Q: What does RPBE at r2SCAN's lattice give for the O-P pair (O_C–P_Si) in 3C-SiC (F-43m) (3C polytype, charge +1, C3v symmetry, atom: the defect's O, with 3 Si as neighbours)?
A: The single-atom (Einstein) wavenumber (stiffest axis, with all other atoms held) is 502 cm-1.

Q: What does HSE06 at r2SCAN's lattice give for O on N's site next to Sc on Al's site in wurtzite AlN (P63mc) (charge -1, Cs symmetry, atom: the defect's O, with 3 Al and 1 Sc as neighbours)?
A: The single-atom (Einstein) wavenumber (stiffest axis, with all other atoms held) is 711 cm-1.

Task: estimate the r2SCAN result for the Sr-H pair (Sr_Hf–H_i) in o-HfO2 (Pca21) (charge -3, C1 symmetry, atom: the defect's H, with 2 Hf, 4 O and 1 Sr as neighbours).
Answer: single-atom (Einstein) wavenumber (stiffest axis, with all other atoms held) 1473 cm-1, single-atom (Einstein) wavenumber (middle axis, with all other atoms held) 1271 cm-1 and single-atom (Einstein) wavenumber (softest axis, with all other atoms held) 1117 cm-1